Calculated properties

At the PBEsol level, gallium aluminum telluride (GaAlTe3) [Cc, No. 9] shows a volume of 30.7 Å³/atom.
At the LDA level, the (10-10) surface of BaNi2Ge [P63/mmc] (10.7 Å film) (remark: doubtful: it includes the strain energy of another functional's geometry) shows a γ_surf of 1.69 J/m².
According to r2SCAN+D3(BJ), In4SbSe3(100) surface [I4/mmm, No. 139] (5.9 Å film) has a density of states within about 0.2 eV of the Fermi energy of 0.253 states/eV per atom.
At the HSE06 level, a (010)-oriented surface of cadmium zinc selenide (Cd2ZnSe3) [Imm2, No. 44] (12.6 Å film) shows an electron affinity (EA) of 4.05 eV.